Within PBEsol ΔSCF on r2SCAN+rVV10 geometries, a Mn atom (in C5H5Mn; bonded to 5 C, and to 2 O of the surface) of the adsorbed product of the step O-H* + MnCp2 → O-Mn(C5H5)* + CpH on hydroxylated α-cristobalite SiO$_{2}$(101) (single silanols, 4.9 OH/nm²) (surface coverage 0.61 nm⁻²) (remark: its lab check passed, but had no case like this; its calibration, in a metal, may not carry over; the product may have lower forms; less sure, as electrons probably drifted into a level that the hole pulls down; about the mean of a spin-split line; less sure for a transition metal in a compound) is found to have a Mn 2p3/2 binding energy (referenced to the vacuum level of the adsorbate-free surface, calibrated to one measured line) of 646.23 eV.